Formula & Symmetry & Case & Functional & Remark & Result \\
\hline
16-formula-unit anatase TiO2 supercell with 1 S substituted for O & - & stress-free, space group P1, the ideal anatase cell's axes a ≤ b, single domain at 0 K and fixed strain & DFT (PBEsol) & the same calculation in r2SCAN+rVV10 missed its lab check; functionals give different space groups; seems to include a switch that may be irreversible; the cell is polar, so this may be a frozen ferroelectric's response & permittivity between fields of ±1 MV/cm (along b) 95.1; polarization induced by 1 MV/cm (along b, in the stiffer sense) 6.36 μC/cm²; energy density stored at 1 MV/cm (along b, in the stiffer sense) 3.09 J/cm³; polarization induced by 1 MV/cm (along b, in the softer sense) 10.31 μC/cm²; energy density stored at 1 MV/cm (along b, in the softer sense) 3.23 J/cm³ \\
(101)-oriented alpha-cristobalite SiO2 with a silanol number of 4.9 OH/nm2 (all single silanols) & - & reaction O-W(NtBu)2(NMe2)* + H → O-W(NtBu)2(NMeCH2)* + H2 (hydrogen abstraction by a radical; following O-H* + W(NtBu)2(NMe2)2 → O-W(NtBu)2(NMe2)* + HNMe2; the grafted W is bonded to one O of the surface), calculated in a cell of 1.63 square nanometers & HSE06-D3(BJ)//r2SCAN+rVV10 & not checked against measurements & reaction energy (from the separated reactants to the separated products) -0.46 eV; reaction energy (from the separated reactants to the adsorbed products, before desorption) -0.53 eV; desorption energy of the gaseous product 0.07 eV \\
pristine (110) facet of InP & - & reaction H2O(g) → OH* + H* (dissociative adsorption; OH goes to the In atom and H to the P atom) at two top atoms that face each other across a trough (bare In and bare P), calculated in a cell of 1.47 square nanometers & r2SCAN+rVV10 & - & O-In distance at the transition state (a bond that the reaction forms) 2.15 Å; H-P distance at the transition state (a bond that the reaction forms) 1.54 Å; O-H distance at the transition state (a bond that the reaction breaks) 1.56 Å; lower bound on the transition state's imaginary frequency 460 cm-1 \\
H⁺ release from aqueous [Bi(SO4)(H2O)6]⁺ to form dissolved [Bi(SO4)(OH)(H2O)5] & - & ligand, in any protonation state: sulfate & DLPNO-CCSD(T)/CBS//B3LYP-D4 plus ωB97M-V/SMD solvation with no outer waters and a literature proton hydration energy & the same calculation in ωB97M-V/SMD missed its lab check; the method's mean absolute error on like measurements is 4.4 log units & pKa at 25 °C 1.5 \\
N on O's site near the interface of SiO2 on the polar faces of GaN & - & 6.0 Å into the amorphous SiO2 from interface 2, the N face, (000-1), of GaN against SiO2, at a site bonded to 2 Si & TASK & one site in one model; includes a wider rearrangement of the stack; not converged with the cell's size; the same calculation in HSE06 missed its lab check & transition level above valence band of GaN (+3/+2) 0.29 eV; transition level above valence band of GaN (+2/0) 0.63 eV \\
the product complex of the gas-phase ligand exchange In(C2H5)Cl2 + Zn(C2H5)2 → In(C2H5)2Cl + Zn(C2H5)Cl & - & singlet & ωB97X-D3(BJ) & - & Zn-Cl distance (bond that the reaction forms) 2.31 Å; Zn-Cl Mayer bond order (bond that the reaction forms) 0.61 \\
amorphous indium gallium zinc oxide with an atomic ratio of In:Ga:Zn = 2:1:2 & - & O atom (bonded to 1 In, 1 Ga and 1 Zn; 2.79 Å from the defect) at an O vacancy (charge +2; the missing O was bonded to 2 In and 1 Ga; nearest metals Ga at 2.0 Å, In at 2.4 Å, In at 2.4 Å, Zn at 3.1 Å and Ga at 3.3 Å) & r2SCAN meta-GGA & not checked against measurements; a learned potential made the glass; without the cell's charged background, about 0.2 eV higher per unit of positive charge; with the core hole its sign may differ & initial-state O 1s binding-energy shift (relative to its element's mean in the defect-free film) 0.37 eV; initial-state O 1s binding-energy shift (relative to the same atom without the defect) 0.58 eV \\
GaN(000-1) with adsorbed H & - & reaction SiH2Cl2(g) + H* → SiH2Cl* + HCl(g) (exchange with a surface group; the molecule's Cl atom bonds to the surface group's H atom, and the rest of the molecule stays on the surface) at a surface N atom, θ_H = 0.75 ML, cell area 1.05 nm² & rev-vdW-DF2//r2SCAN+rVV10 & not checked against measurements & adsorption energy before reaction (negative if bound) -1.53 eV; reaction energy (from the separated reactants to the separated products) 0.29 eV \\
rearranged amorphous Si3N4 with NH2 and NH groups & - & one impact of a neutral 5 eV O atom, incident along the normal, aimed at a point 0.1 Å from the highest Si atom, on a line that passes 0.60 Å from H 0.7 Å above the top and 0.66 Å from N at the top, slab at 0 K, at the moment of the greatest force on the projectile & r2SCAN molecular dynamics & the total energy wasn't well conserved; one trajectory, not a mean; a learned potential made the glass & kinetic energy of the projectile 0.05 eV \\
interfacial O in the Mo(110)/two-layer graphene coincidence supercell & - & 1 solute per 1.12 nm², 16:22 surface-cell coincidence, twist 6.2°, graphene strain -0.1% and -2.6% & r2SCAN+rVV10 & not checked against measurements; an idealized interface, with no sites tried inside the graphene & segregation energy from an interstitial site in bulk Mo (negative if bound) (most stable site) -3.14 eV \\
monoclinic hafnium oxide & P21/c, monoclinic & Nb–In complex (Nb_Hf–In_Hf), charge -1, spin 1/2, about C1 symmetry, nucleus: O with 1 Nb at 1.94 Å, 1 Hf at 2.10 Å and 1 In at 2.13 Å, 1.94 Å from the atom with the most spin & PBEsol on HSE06 geometries & - & isotropic ¹⁷O hyperfine coupling a 4.07 MHz; axial ¹⁷O hyperfine coupling b (A∥ = a + 2b) -3.66 MHz; net spin on the atom (in its Voronoi cell) 0.027 electrons \\
wurtzite AlN with Mg on 12.5% of the cation sites and Zr on 12.5% of the cation sites, with the dopants filling whole columns along c & - & stress-free, Al36Mg6Zr6N48 cell, lowest unconstrained path found for polarization reversal in 48 formula units & DFT (PBEsol) & not checked against measurements & switching barrier 69.0 meV per formula unit \\
single iridium adatom at the B-type step edge, with its triangular microfacet, on platinum (111) & - & - & RPBE & the same calculation in r2SCAN+rVV10 missed its lab check on metal adatoms; the program warned about an electronic state; functionals disagree on its spin & adsorption energy at the step's foot, from the free atom (negative if bound) -4.956 eV \\
amorphous Si2N2O with 1.7 NH2, 3.4 OH and 3.4 NH per nm² & - & surface N atom (bonded to 2 Si, and to O of the adsorbate; 3.4 Å below the adsorbate-free surface's top heavy atom) beside reacted O2 (split into O (on N) and O (on Si)), coverage 0.85 per nm² & r2SCAN ΔSCF on r2SCAN+rVV10 geometries & its lab check passed, but had no case like this; one small patch, and a learned potential made the glass; the surface is metastable, as it has a lower form; other products may be lower; less sure, as electrons probably drifted into a level that the hole pulls down & core-level N 1s binding energy (from the vacuum level of the adsorbate-free surface, calibrated to one measured line) 404.26 eV; core-level N 1s binding-energy shift (relative to the substrate's own line) 2.06 eV; final-state (screening) part of the N 1s shift (relative to the substrate's own line) -0.38 eV \\
uncovered (111) face of iridium & - & band of the in-plane vibration of H bonded to three Ir (the lower in wavenumber of 2 such; one mode per cell) at the reacting site before the step NMe2* + H* → HNMe2 (earlier: HNMe2 dissociates at a bond to H), cell covering 1.0 square nanometres & r2SCAN+rVV10 & such values missed their lab check in r2SCAN+rVV10 & harmonic wavenumber 605 cm-1; harmonic wavenumber with D in place of H 428 cm-1 \\
4H-SiC(000-1) with an adlayer of H & - & reaction CH4(g) + H* → CH3* + H2(g) (exchange with a surface group; the two bonds swap partners) at a surface C atom, calculated in a cell of 0.98 square nanometers & r2SCAN+rVV10 & not checked against measurements & adsorption energy before reaction (negative if bound) -0.11 eV; reaction energy (from the separated reactants to the separated products) 0.81 eV; reaction energy (from the separated reactants to the adsorbed products, before desorption) 0.77 eV; desorption energy of the gaseous product 0.04 eV \\